Calculated properties

At the r2SCAN+rVV10 level, Cl-covered Ir(111) at a coverage of 11.8 Cl atoms/nm², starting from the clean surface (in-plane supercell area: 0.76 nm2) (remark: a rebuilt layer, which a real surface needn't reach; this method missed its lab check on level shifts) shows a work function of 6.70 eV and a change in work function from the unmodified surface of 1.05 eV.

At the LDA level, zb-AlN with 6.25% of the cations replaced by Be and 2.08% of the N sites left vacant for charge compensation (cell and ions relaxed to zero stress, single Al45Be3N47 SQS cell) (remark: not checked against measurements) shows a lattice constant a of 4.331 Å.

At the rev-vdW-DF2//PBE0-D3(BJ) level, the gas-phase reaction cyclo[C(CH2CH3)(SiI3)CHCHCHCH] → cyclo[C(CH2CH3)(SiI2)CHCHCHCH] + I (remark: not checked against measurements) shows a reaction enthalpy at 298 K of 268.3 kJ/mol.

According to ωB97X-D3(BJ), gaseous W(C2H4)(CO)4⁻ (doublet, anion of: tetracarbonyl(ethylene)tungsten) has a lowest Hirshfeld spin population on one carbonyl ligand of -0.04 and a highest Hirshfeld spin population on one carbonyl ligand of 0.27.

According to rev-vdW-DF2//r2SCAN+rVV10, the reaction [C4H9S]* + HfCl4 → Cl* + [C4H9S]HfCl3 at a full inhibitor layer of butanethiol (bound by BuSH → C4H9S* + ½ H2; 6.1 per nm²), less one molecule per cell, on clean Cu(111) surface (1.48 nm² periodic slab model) (remark: not checked against measurements; the separated products may be too high) has a reaction energy (from the separated reactants to the separated products) of 0.79 eV.

According to transition-state theory on r2SCAN+rVV10, the reaction APTES → C9H22NO3Si* + H* (by N-H scission, opening one of the surface's Si-O bonds; APTES = (3-aminopropyl)triethoxysilane) on methylated amorphous SiO2 (a model of SiOCH), with 2.8 Si-CH3 and 1.4 OH per nm² (1.45 nm² cell, gas at 10 Pa) (remark: this method missed its lab check on sticking probabilities; one patch of a glass that a learned potential made; the slab may have a lower form; with estimated vibrations) has a log10 of the prefactor of the reaction from the adsorbed state in s⁻¹ (250 °C) of 11.1 and a log10 of the rate constant of the reaction from the adsorbed state in s⁻¹ (250 °C) of -1.2.

At the scalar-relativistic r2SCAN level, an isolated pair of neutral Al and Sb atoms (lowest electronic state found, classical scattering by the repulsive part of the potential, Al striking Sb at rest, by laboratory energy) (remark: not checked against measurements) shows a nuclear stopping cross section (at 122 eV) of 140 eV Å², a nuclear stopping cross section (at 366 eV) of 254 eV Å² and a nuclear stopping cross section (at 1222 eV) of 434 eV Å².

According to r2SCAN+rVV10, wurtzite Al0.67Sc0.33N with substitutional Ca (4.17% of cations) and substitutional O (4.17% of anions) (cell and ions relaxed to zero stress, single Al30Sc16Ca2N46O2 SQS cell) has a volume per cation site of 23.39 Å³, a c/a ratio of 1.499 and a mean internal parameter u of 0.4029.